Calculated properties

r²SCAN run on La2Pd3ZnGe4 (P-4m2, No. 115) finished: ρ × λ (worst axis) = 29.2 ×10⁻¹⁶ Ω m²
r²SCAN run on SrCa2LaPd (P4/mmm, No. 123) finished: ρ × λ (worst axis) = 40.8 ×10⁻¹⁶ Ω m²
r²SCAN run on La2V2N5 (C2/m, No. 12) finished: ρ × λ (worst axis) = 69.8 ×10⁻¹⁶ Ω m²
r²SCAN run on Ac4RhIr2 (C2/m, No. 12) finished: ρ × λ (worst axis) = 25.7 ×10⁻¹⁶ Ω m²
r²SCAN run on MgPd3Au2 (P-62m, No. 189) finished: ρ × λ (worst axis) = 15.5 ×10⁻¹⁶ Ω m²
r²SCAN run on La3Fe2Sn4 (C2/m, No. 12) finished: ρ × λ (worst axis) = 52.1 ×10⁻¹⁶ Ω m²
r²SCAN run on YMg4S5 (I4/mmm, No. 139) finished: ρ × λ (worst axis) = 771 ×10⁻¹⁶ Ω m²
r²SCAN run on Ca2NiGe2 (C2/m, No. 12) finished: ρ × λ (worst axis) = 41.2 ×10⁻¹⁶ Ω m²